Computed values

W substituting for Zn, with H added, near the a-Al₂O₃/a-InGaZn₄O₇ interface (at a depth of 0.0 Å in amorphous Al₂O₃ from interface 1) was studied in TASK (remark: one site in one model; the passivant doesn't stay bonded at the defect; its depth differs with its charge; the same calculation in HSE06 missed its lab check), where its thermodynamic charge-state transition energy (+5/+4) measured from the valence band top of amorphous InGaZn₄O₇ equals 1.02 eV and its thermodynamic charge-state transition energy (+4/+3) measured from the valence band top of amorphous InGaZn₄O₇ equals 1.23 eV.